Computed values

| crystal | space group | case | theory | result |
|---|---|---|---|---|
| Ni3In | Pm-3m | Mn substituting for In, 1 in 8 | rev-vdW-DF2+SOC | density of states within about 0.4 eV of the Fermi level 1.164 states/eV per atom; net spin moment of the cell 7.744 μB; largest spin moment on one atom 2.777 μB; largest orbital moment on one atom, in size 0.021 μB |
| scandium rhodium phosphide (Sc₂Rh₅P₂) | P4/mmm | neutral phosphorus antisite on the rhodium site (14-fold site), 36-atom simulation cell | r²SCAN | density of states within about 0.4 eV of the Fermi level 0.404 states/eV per atom |
| B19 TiPt | Pmma | Zr substituting for Ti, 25% Zr | DFT-LDA | density of states within about 0.4 eV of the Fermi level 0.993 states/eV per atom |
| Pt-Sn compound Pt₂Sn₃ | P6₃/mmc | silver-on-platinum substitution, 8.33% Ag-doped | r²SCAN | density of states within about 0.4 eV of the Fermi level 0.297 states/eV per atom |